First-principles data

| formula | case | method | remark | result |
|---|---|---|---|---|
| a-SiO2 with 4.1 surface OH sites per nm² | etch step (*O)2SiF2 + PF3(g) → (*O)SiF3 + *OPF2 (PF3 breaking the Si-O back bond; once the site has reacted with 1 HF), Si site with initial bond lengths Si-F 1.57, 1.58 Å and Si-O 1.60, 1.61 Å, breaking the 1.61 Å bond, 1.45 nm² cell | r2SCAN+rVV10 | one patch of a glass that a learned potential made; one site of one small amorphous model; the surface is metastable, as it has a lower form | r(Si–F) (newly formed bond, product) 1.57 Å; r(O–P) (newly formed bond, product) 1.62 Å |
| one-OH-one-H-per-dimer Si(100)-(2×1) with all OH on the same side of the row | etch step (*Si)2(*SiH)Si(OH) + HF(g) + HF(g) → (*Si)(*SiH)SiF(OH) + *SiH + HF(g) (HF breaking the Si-Si back bond, with a second HF as the proton's relay), surface area of 1.18 nm² per cell | r2SCAN+rVV10 | - | length of the Si–F bond formed in the reaction, in the product geometry 1.62 Å; length of the Si–H bond formed in the reaction, in the product geometry 1.48 Å |